DFT results

Compound; System; Theory; Remark; Highest harmonic wavenumber of the defect with the host atoms frozen [cm^-1]; Bader charge q_Bader of that N [e]
nitrogen substituting for oxygen in amorphous indium gallium zinc oxide (In:Ga:Zn = 3:1:2); charge -1, as a nitride ion, with N bonded to Ga at 1.86 Å, Zn at 1.96 Å, In at 2.05 Å, In at 2.12 Å; r2SCAN; a learned potential made the glass; 713; -1.55